First-principles data

compound  symmetry  case  theory  remark  E_surf [J/m^2]  experiment
Fe(0001) surface  #166  slab thickness = 13.5 Å  SevenNet-0 (machine-learned potential)  -  1.31  Fe (phase not stated): mean surface energy 2.08 J/m² (at melting point)
Ge1 Nb1 Pt1(11-20) surface  #187  slab thickness = 10.8 Å  DFT-HSE06  doubtful: it includes the strain energy of another functional's geometry  1.72  -
Ag3 Ga3 Mg1(0001) surface  #148  slab thickness = 10.4 Å  DFT-PBEsol  -  1.02  -
Al3 As1 B2 P4(010) surface  #8  slab thickness = 5.3 Å  PBEsol+D3(BJ)  doubtful: it includes the strain energy of another functional's geometry  1.35  -
Hf1 Mg2 Pt3(10-10) surface  #164  slab thickness = 7.9 Å  SevenNet-l3i5 (machine-learned potential)  -  1.17  -
Ge1 Hf1 O4(100) surface  #113  slab thickness = 11.6 Å  rSCAN  doubtful: it includes the strain energy of another functional's geometry  1.31  -
Al1 Co1 F6(10-10) surface  #148  slab thickness = 4.3 Å  DFT-r2SCAN  doubtful: the cells may differ in a second way, such as a distortion that only some of them made, so their differences needn't come from the stated change  0.40  -
Pt3 Zn2(110) surface  #123  slab thickness = 4.0 Å  DFT-PBEsol  -  1.96  -
Cu2 Mg4 Ni1(0001) surface  #166  slab thickness = 21.0 Å  SevenNet-l3i5 (machine-learned potential)  -  0.66  -
BaVNiAs2  I-4m2  (100) surface, 4.0 Å film  DFT-r2SCAN  -  0.96  -
N1 Np1(001) surface  #225  slab thickness = 14.4 Å  PET-OMat-S (machine-learned potential)  -  1.14  -
As2 Ba1 Nb1 Rh1(100) surface  #119  slab thickness = 6.1 Å  DFT-r2SCAN  -  1.30  -